Simulation summary

At the r²SCAN level, L10 NiPt in P4/mmm shows a bulk modulus of 234 GPa. According to r²SCAN, Co3ScC in Pm-3m has a bulk modulus of 174 GPa. According to r²SCAN, GaFe3N in R-3m has a bulk modulus of 163 GPa. According to r²SCAN, thortveitite-type scandium pyrogermanate has a bulk modulus of 155 GPa. At the r²SCAN level, LaRu2Si2 in I4/mmm shows a bulk modulus of 126 GPa. According to r²SCAN, Ni3Pt2B2 in C2/m has a bulk modulus of 251 GPa. At the r²SCAN+rVV10 level, In2Te in P-3m1 shows a bulk modulus of 32 GPa. According to r²SCAN, Co5Os3 in Cmmm has a bulk modulus of 259 GPa.